{"formula": "GaIr2O6", "sg": "P321, #150", "xc": "PBEsol+DMFT at 600 K, paramagnetic", "DMFT mass enhancement": 1.46, "DMFT Sommerfeld coefficient Cel/T per formula unit [mJ/(mol K²)]": 30.9, "maximum root-mean-square z component of the instantaneous local moment in DMFT [Bohr magnetons]": 1.48, "largest long-lived local moment along one axis in paramagnetic DMFT [Bohr magnetons]": 0.50, "energy gap from paramagnetic DMFT [eV]": 0.0}
{"formula": "Sr4Nb5O15", "sg": "C2/m, #12", "xc": "PBEsol+DMFT at 600 K, paramagnetic", "DMFT mass enhancement": 1.17, "DMFT Sommerfeld coefficient Cel/T per formula unit [mJ/(mol K²)]": 16.0, "maximum root-mean-square z component of the instantaneous local moment in DMFT [Bohr magnetons]": 1.44, "largest long-lived local moment along one axis in paramagnetic DMFT [Bohr magnetons]": 0.12, "energy gap from paramagnetic DMFT [eV]": 0.0}
{"formula": "Sr6Nb7O21", "sg": "R-3, #148", "xc": "PBEsol+DMFT at 600 K, paramagnetic", "DMFT mass enhancement": 1.18, "DMFT Sommerfeld coefficient Cel/T per formula unit [mJ/(mol K²)]": 25.7, "maximum root-mean-square z component of the instantaneous local moment in DMFT [Bohr magnetons]": 1.45, "largest long-lived local moment along one axis in paramagnetic DMFT [Bohr magnetons]": 0.12, "energy gap from paramagnetic DMFT [eV]": 0.0}
{"formula": "NiOsO4", "sg": "Cmmm, #65", "xc": "PBEsol+DMFT at 600 K, paramagnetic", "DMFT mass enhancement": 4.15, "DMFT Sommerfeld coefficient Cel/T per formula unit [mJ/(mol K²)]": 20.9, "maximum root-mean-square z component of the instantaneous local moment in DMFT [Bohr magnetons]": 1.67, "largest long-lived local moment along one axis in paramagnetic DMFT [Bohr magnetons]": 1.35, "energy gap from paramagnetic DMFT [eV]": 0.0}
{"formula": "ScTi2N3", "sg": "Immm, #71", "xc": "r2SCAN+DMFT at 600 K, paramagnetic", "DMFT mass enhancement": 1.17, "equal-time local moment from DMFT [Bohr magnetons]": 1.391, "long-time local moment from DMFT [Bohr magnetons]": 0.08, "energy gap from paramagnetic DMFT [eV]": 0.0}